First-principles data

HISS gives an O vacancy near the interface of SiO$_{2}$ on Si$_{0.75}$Ge$_{0.25}$(110) at the in-plane lattice constant of Si (d = 5.1 Å from interface 1 into a-SiO$_{2}$, local coordination 2 × Si) (remark: one site in one model; one charge is only metastable; its rebonding leaves an atom further out short of a bond; the defect moves or rebonds away from this site; not converged with the cell's size; the same calculation in HSE06 missed its lab check) a transition level above valence band of Si0.75Ge0.25 (+2/0) of -0.48 eV.